Computed values

MgO (Fm-3m), Ni on Mg's site, charge 0, spin 1, about Oh symmetry, nucleus: Ni with 6 O at 2.11 Å, part of the defect and with the most spin
functional: DD-PBE0 on HSE06 geometries
remark: transition-metal guests' couplings missed their lab check; the orbital term is left out, and may be large
⁶¹Ni anisotropic hyperfine interaction constant b (A∥ = a + 2b): 0.00 MHz

zinc blende Si0.5Ge0.5, Ni on the Si site, an ordered alloy, charge +1, spin 1/2, about C3v symmetry, nucleus: Ni with 4 Ge at 2.31 to 2.35 Å, part of the defect and with the most spin
functional: HSE
remark: transition-metal guests' couplings missed their lab check; sensitive to the k-mesh; rough, as it's sensitive to the k-mesh; the orbital term is left out, and may be large
⁶¹Ni anisotropic hyperfine interaction constant b (A∥ = a + 2b): -26.6 MHz